When the reaction O-GaMe2* + tBuOH → O-GaMe(OtBu)* + CH4 (co-reactant's ligand exchange; following O-H* + GaMe3 → O-GaMe2* + CH4; the grafted Ga is bonded to one O and one OH of the surface) on (101)-oriented alpha-cristobalite SiO₂ with a silanol number of 4.9 OH/nm2 (all single silanols) (lateral cell size 1.63 nm²) is calculated with HSE06-D3(BJ)//r²SCAN+rVV10 (remark: r2SCAN+rVV10 missed its lab check on barriers), the activation energy E_a measured from the adsorbed state is 1.26 eV, the saddle-point energy relative to the reactant asymptote is 0.20 eV and the reverse activation energy relative to the adsorbed products is 1.15 eV.

We ran r²SCAN+rVV10 on the reaction GeH3CH3(g) → GeH2CH3* + H* (dissociative adsorption; GeH2CH3 goes to the Ge rest atom and H to the Ge adatom) at an adatom and the nearest rest atom (bare Ge and bare Ge) on clean Ge(111)-(2×2) adatom reconstruction (lateral cell area of 1.66 nm²) (remark: this method missed its lab check on barriers; a lower path may exist) and found that its E_a from the adsorbed state is 0.76 eV, its ΔE_TS with reactants at infinite separation as reference is 0.45 eV, its reverse reaction barrier is 1.56 eV and its overall kinetic barrier (largest cumulative energy climb between any state and a later one) is 0.76 eV.

When the etch step *Zr + *NH2 + HF(g) → *Zr-F + NH3(g) (HF turning NH2 into NH3; once the site has reacted with 2 HF) on clean (100) surface of ZrN (A = 1.36 nm² per surface cell) is calculated with RPBE//r²SCAN+rVV10 (remark: not checked against measurements), the E_a from the adsorbed state is 0.26 eV and the saddle-point energy relative to the separated reactants is -0.11 eV.

We ran HSE06-D3(BJ)//r²SCAN+rVV10 on the ligand transfer F* + Al(CH3)2(OCH3) → OCH3* + AlF(CH3)2, which hands OCH3 to a top Li atom (originally bonded to 5 F) on (100) LiF surface (A = 1.18 nm² per surface cell) (remark: r2SCAN+rVV10 missed its lab check on barriers; a lower path may exist) and found that its E_a from the adsorbed state is 1.39 eV, its saddle-point energy relative to the separated reactants is -0.36 eV, its reverse activation energy from the adsorbed products is 0.86 eV and its maximum energy climb along the path through desorption, from any state to a later one is 2.07 eV.

We ran PBE0-D3(BJ) on r²SCAN+rVV10 geometries on the reaction Si-O + CH3OH → Si-OCH3 + H-O of one molecule with one Si-O bond in Si₂N₂O (amorphous) (at a typical Si–O–Si linkage of 114°, breaking bond 1.64 Å, target Si bonded to 1 O and 3 N, leaving O to 2 Si) (remark: barely checked against measurements; a learned potential made the glass; other bonds change too; probably about 0.2 eV too low, to judge by coupled cluster on molecules; includes the molecule's move from another atom, where it may react more easily; the attacked bond doesn't fully break; a higher saddle may lie on the way) and found that its barrier to reaction from the molecule's energetically most favourable state beside the bond is 1.87 eV.

We ran r²SCAN+rVV10 on the reaction SiCl3* → SiCl2* + Cl* (further dissociation; following Si2Cl6 → SiCl3* + SiCl3*; the grafted Si is bonded to one N of the surface; SiCl3 = trichlorosilyl) on bare β-Si3N4(0001) (1.50 nm² cell) (remark: not checked against measurements; the starting surface has a lower form) and found that its forward activation energy is 0.61 eV.

When the etch step HCl(g) → Cl (on 1 Ti) + H (on 1 O), with the surface's Ti-F formed (HCl splitting its H-Cl bond, starting over Ti and O) on fluorinated anatase TiO2(001), with 4.7 terminal F per nm² (1.28 nm² cell) is calculated with ωB97M-V//r²SCAN+rVV10 (remark: not checked against measurements), the E_a from the adsorbed state is 0.25 eV, the saddle-point energy relative to the separated reactants is 0.03 eV, the E_a,rev is 0.65 eV and the overall barrier height, max(E_j − E_i) for state j after state i is 0.25 eV.

When the reaction H2O(g) + H* → OH* + H2(g) (exchange with a surface group; the molecule's H atom bonds to the surface group's H atom, and the rest of the molecule stays on the surface) at a surface Al atom on H-covered AlN(0001) (H on three top atoms in four, 1.00 nm² cell) is calculated with r²SCAN+rVV10 (remark: not checked against measurements; a higher saddle may lie on the way; the saddle covers only a later part of the step; the saddle may be that of another motion), the E_a from the adsorbed state is 0.46 eV and the ΔE_TS with reactants at infinite separation as reference is -1.75 eV.